| compound | system | functional | remark | result |
|---|---|---|---|---|
| m-HfO2(-111), initially bare, θ(HF) = 0.8 nm⁻² | 1.31 nm² cell | r2SCAN+rVV10 | a rebuilt layer, which a real surface needn't reach | initial mean Bader charge of surface Hf later bonded to 1 added F 2.69 e; mean QTAIM (Bader) atomic charge of surface Hf in the modified surface, 1 added F attached 2.75 e; dbb(Hf–O), mean over intact back bonds, before modification, surface Hf bonded to 1 added F 2.172 angstrom; mean Hf–O back-bond length after modification, intact back bonds of surface Hf bonded to 1 added F 2.159 angstrom |
| a rearranged form of amorphous InGaZnO4 with OH, after adsorbing 3.4 HCl per nm² | 1.16 nm² cell | r2SCAN+rVV10 | a rebuilt layer, which a real surface needn't reach; one patch of a glass that a learned potential made | initial mean Bader charge of surface O later bonded to 1 added H -1.29 e; mean QTAIM (Bader) atomic charge of surface O in the modified surface, 1 added H attached -1.29 e; mean length of the intact back bonds to Ga, Zn before the modification (surface O bonded to 1 H of the added atoms) 1.854 Å; mean length of the intact back bonds to Ga, Zn after the modification (surface O bonded to 1 H of the added atoms) 1.984 Å |
| clean (10-10) surface of AlN following HF adsorption to a coverage of 3.2 molecules/nm² | 0.93 nm² cell | r2SCAN+rVV10 | - | initial mean Bader charge of surface Al later bonded to 1 added F 2.43 e; mean QTAIM (Bader) atomic charge of surface Al in the modified surface, 1 added F attached 2.54 e; dbb(Al–N), mean over intact back bonds, before modification, surface Al bonded to 1 added F 1.810 angstrom; mean Al–N back-bond length after modification, intact back bonds of surface Al bonded to 1 added F 1.886 angstrom |
| initially bare α-quartz SiO2(0001), closed by siloxane bridges, after replacing 0.7 O per nm² by 2 Cl each | 1.44 nm² cell | r2SCAN+rVV10 | - | initial mean Bader charge of surface Si later bonded to 1 added Cl 3.35 e; mean QTAIM (Bader) atomic charge of surface Si in the modified surface, 1 added Cl attached 3.30 e; dbb(Si–O), mean over intact back bonds, before modification, surface Si bonded to 1 added Cl 1.609 angstrom; mean Si–O back-bond length after modification, intact back bonds of surface Si bonded to 1 added Cl 1.606 angstrom |
| H-saturated Si(110) (one H bonded to each top Si atom) after 1.6 HF per nm² have been adsorbed | 1.25 nm² cell | r2SCAN+rVV10 | a rebuilt layer, which a real surface needn't reach | mean net Bader charge before modification, lifted surface Si atoms bonded to 2 added F atoms 0.67 e; mean net Bader charge after modification, lifted surface Si atoms bonded to 2 added F atoms 2.25 e; bond length d_avg before modification (unbroken backbonds to Si neighbors, lifted surface Si coordinated to 2 added F) 2.344 angstrom; Si–Si distance following modification, averaged over the intact back bonds of a lifted surface Si carrying 2 added F 2.356 angstrom |